DFT results

gaseous InCl2(NSi2H6)⁺ (doublet, cation of: dichloro(disilylamido)indium) was studied in ωB97X-D3(BJ) (remark: the ion is at best metastable), where its In Hirshfeld charge equals 0.79 e, its Hirshfeld (stockholder) charge of each Cl atom equals -0.12 e, its Hirshfeld charge on the disilylamido ligand equals 0.46 e, its Hirshfeld Nα − Nβ for the In atom equals 0.03, its Hirshfeld spin population per Cl atom equals 0.00 and its Hirshfeld spin population on the disilylamido ligand equals 0.98.

Within ωB97X-D3(BJ), gaseous InFI2⁺ (doublet, cation of: fluorodiiodoindium) is found to have an In Hirshfeld charge of 0.81 e, a F Hirshfeld charge of -0.27 e, a Hirshfeld (stockholder) charge of each I atom of 0.23 e, a Hirshfeld Nα − Nβ for the In atom of 0.01, a Hirshfeld Nα − Nβ for the F atom of 0.00 and a Hirshfeld spin population per I atom of 0.49.